According to optB88-vdW, the MoGeSi(100) surface (Cmmm) (9.3 Å film) has a work function of 4.28 eV. At the GGA-PBE level, the MoTiN2(11-20) surface (P63/mmc) (4.3 Å film) shows a work function of 3.66 eV. According to r²SCAN, a free-standing 2D crystal of InSbSe3 (C2/m) (1 layer) has a work function of 5.53 eV. According to optB88-vdW, the Ir2B3(100) surface (C2/m) (20.9 Å film) has a work function of 5.31 eV. According to GGA-PBEsol, a free-standing 2D crystal of HfPbNP (R3m) (3 layers) (remark: doubtful) has a work function of 5.21 eV. According to GGA-PBE, the Ag3Hg(111) surface (Pm-3m) (7.1 Å film) has a work function of 4.37 eV. Experiment gives EuO (Fm-3m) a work function of 1.8 eV. According to GGA-PBEsol, the (110) facet of europium monoxide (EuO) (Fm-3m) (5.3 Å film) has a work function of 2.29 eV. According to r2SCAN+rVV10, a (001) film of HfNi4As2 (about 8 Å thick (on the ordered crystal's own axes), with Fe for the outermost Ni) has a work function of 4.25 eV. As measured, NbC (Fm-3m) has a work function of 3.8 eV. At the LDA level, the (110) facet of niobium carbide (NbC) (F-43m) (6.8 Å film) shows a work function of 4.24 eV. At the GGA-PBEsol level, the ZrHfH4(010) surface (C2/m) (3.5 Å film) shows a work function of 2.83 eV. According to GGA-PBEsol, a slab model of the (110) surface of NiPtCoMn (about 8 Å thick (on the ordered crystal's own axes), with Fe for the outermost Mn) has a work function of 5.18 eV. Experiment gives MoC (phase not stated) a work function of 3.8 eV. At the GGA-PBE level, the gamma-molybdenum monocarbide(11-20) surface (4.4 Å film) shows a work function of 4.23 eV. According to GGA-PBEsol, the (100) surface of LiBe2PbGe (P4/nmm) (7.9 Å film) has a work function of 3.76 eV. At the GGA-PBEsol level, a free-standing 2D crystal of ZrHfSe2Te2 (Pm) (2 layers) (remark: doubtful) shows a work function of 4.87 eV. At the r2SCAN+SOC level, the Bi2Sn3(0001) surface (P-3m1) (14.0 Å film) shows a work function of 3.96 eV. According to r²SCAN, the NiPd2IrSi2(11-20) surface (P3m1) (5.9 Å film) has a work function of 4.82 eV. As measured, SiC (phase not stated) has a work function of 3.5 eV (apparent (Richardson) work function, thermionic emission). According to GGA-PBE, the (010) facet of silicon carbide (SiC) (Cm) (4.2 Å film) has a work function of 4.35 eV. At the WC level, P substituting for Te (6-fold site) in a sheet of Bi2Te3 (1 in 21) shows a work function of 5.41 eV. At the r²SCAN level, a free-standing 2D crystal of BiNaAsBr (R3m) (3 layers) (remark: doubtful) shows a work function of 3.34 eV. At the revPBE level, the (001) facet of diiron arsenide (Fe2As) (P4/nmm) (17.3 Å film) shows a work function of 3.70 eV. According to GGA-PBEsol, the Ni2AsSb(11-20) surface (P-6m2) (3.8 Å film) has a work function of 4.44 eV. According to GGA-PBE, the RuTiSi(001) surface (Pnma) (7.2 Å film) has a work function of 3.64 eV. At the GGA-PBEsol level, the (100) facet of gallium bismuthide (GaBi) (P4/nmm) (11.7 Å film) shows a work function of 4.05 eV. According to GGA-PBE, a slab model of the (110) surface of AgLi (about 13 Å thick, with Ti for the outermost Li) has a work function of 4.03 eV.